First-principles data

formula & theory & Mo-C separation at the saddle point for the dissociating bond [angstrom] & imaginary frequency of the transition state (magnitude, rigid slab) [1/cm] & net QTAIM charge on the adsorbate in the transition state [e] & E_ZPE(TS) − E_ZPE(IS) [eV] \\
\hline
the reaction Mo(C2H4)Cp2Cl* → MoCp2Cl* + C2H4* on Mo(110) & rev-vdW-DF2 & 3.08 & 245 & -3.10 & -0.04 \\